Calculated properties

- SiO2/Si(001) interface, added F atom (bonded to 1 Si at 1.61 Å; 0.7 Å into the amorphous SiO2 from the interface) at a Si dangling bond (backed by three Si) with added F (charge 0; at the interface) in a stack: HSE06 (remark: one small model of the interface) intrinsic-atomic-orbital (IAO) charge of F (ground state) -0.53 e